zirconium ruthenium tin germanide Zr3Ru6Sn2Ge [Immm, #71]
functional: DFT (LDA)
electronic DOS in a window of about ±0.4 eV centered on the Fermi energy: 0.215 states/eV per atom
ΔH_mix relative to ZrRu2Sn (Fm-3m) and ZrRu2Ge (Fm-3m): 9.709 meV/atom

Ca2Mg3InZn6 [I4mm]
functional: DFT-r2SCAN
electronic DOS in a window of about ±0.4 eV centered on the Fermi energy: 0.343 states/eV per atom
highest zone-center phonon frequency of the computed cell: 240.7 cm⁻¹

HfZr5Rh4Cu2 [I4mm]
functional: HISS
electronic DOS in a window of about ±0.4 eV centered on the Fermi energy: 0.569 states/eV per atom

α-tungsten
functional: MN15-L
electronic DOS in a window of about ±0.4 eV centered on the Fermi energy: 0.444 states/eV per atom

Sr-Al-Pt-Pb compound SrAl2PtPb [Fmm2, #42]
functional: HISS
electronic DOS in a window of about ±0.4 eV centered on the Fermi energy: 0.273 states/eV per atom

Ag-Pt-Cu-Al compound AgPtCuAl [Pmmm, #47]
functional: rev-vdW-DF2
electronic DOS in a window of about ±0.4 eV centered on the Fermi energy: 0.356 states/eV per atom

ordered ZrTaSi0.5Ge0.5 [Imma, #74], +2% (001) biaxial strain, out-of-plane dimension fixed
functional: DFT-r2SCAN
electronic DOS in a window of about ±0.4 eV centered on the Fermi energy: 0.429 states/eV per atom
energy difference ΔE with respect to the unstrained lattice: 17.76 meV/atom
average in-plane stress (tensile positive): 7.338 GPa

Pt-Cu-Al compound PtCu2Al [P4/mmm, #123]
functional: rVV10+SOC
electronic DOS in a window of about ±0.4 eV centered on the Fermi energy: 0.364 states/eV per atom

GeSn2 [P3m1, #156], +1.5% strain applied along the [0001] axis
functional: DFT (LDA)
electronic DOS in a window of about ±0.4 eV centered on the Fermi energy: 0.142 states/eV per atom

CaGeIn4Se8 [R3m, #160], lattice parameters set to CaGeIn4S8 values
functional: DFT-PBEsol
remark: doubtful: a control may not isolate what it is meant to, or may not be quite as described
electronic DOS in a window of about ±0.4 eV centered on the Fermi energy: 0.151 states/eV per atom

C2SiV2W [P63/mmc, #194]
functional: DFT-PBEsol
electronic DOS in a window of about ±0.4 eV centered on the Fermi energy: 0.727 states/eV per atom
shear modulus (VRH average): 135.4 GPa
aggregate Young's modulus Y (VRH): 344.3 GPa
elastic tensor component C11: 413.9 GPa
elastic tensor component C12: 175.6 GPa
elastic tensor component C13: 181.0 GPa

Zr3Nb2WN6 [P3m1]
functional: BLYP
electronic DOS in a window of about ±0.4 eV centered on the Fermi energy: 0.359 states/eV per atom